unsupported (111) nanosheet comprising 3 cationic layers of orthorhombic Pca21-Hf0.5Zr0.5O2, polar c axis, alternating Hf/Zr planes, 4 × (O → 2 F) per 45 Å² surface cell on each side / r2SCAN+rVV10 (remark: not checked against measurements; it may have no barrier to the lower form; only metastable) / average bond length of fluorine bonded to 2 cations within the film: 2.14 Å / average Bader charge of F coordinated by 2 cations in the film interior: -0.79 e